A boron–vacancy defect pair (B_C–V_C) in zinc-blende silicon carbide (3C polytype, charge 0, spin 1/2, about Cs symmetry, nucleus: Si with 3 C at 1.86 to 1.91 Å, 3.19 Å from the atom with the most spin, mean of 2 alike) was studied in HSE06 (remark: the isotropic part lacks core polarization), where its ²⁹Si isotropic hf coupling (Axx + Ayy + Azz)/3 equals -112 MHz and its ²⁹Si dipolar hyperfine coupling T (A∥ = a_iso + 2T) equals -16.1 MHz.
A gold–tellurium defect pair (Au_Si–Te_Si) in silicon (Si) (charge 0, spin 1/2, about Cs symmetry, nucleus: Si with 3 Si at 2.32 to 2.36 Å and 1 Au at 2.37 Å, 2.37 Å from the atom with the most spin, mean of 2 alike) was studied in r²SCAN on HSE06 geometries (remark: the isotropic part lacks core polarization), where its ²⁹Si isotropic hf coupling (Axx + Ayy + Azz)/3 equals -95.8 MHz and its ²⁹Si dipolar hyperfine coupling T (A∥ = a_iso + 2T) equals -21.2 MHz.
A carbon–zirconium defect pair (C_O–Zr_Si) in alpha-quartz silica in P3₂21 (charge +1, spin 1/2, about C1 symmetry, nucleus: Si with 3 O at 1.60 to 1.72 Å and 1 C at 1.82 Å, 1.82 Å from the atom with the most spin) was studied in r²SCAN on HSE06 geometries (remark: a lower, rearranged state exists; the isotropic part lacks core polarization), where its ²⁹Si isotropic hf coupling (Axx + Ayy + Azz)/3 equals 27.4 MHz and its ²⁹Si dipolar hyperfine coupling T (A∥ = a_iso + 2T) equals -3.61 MHz.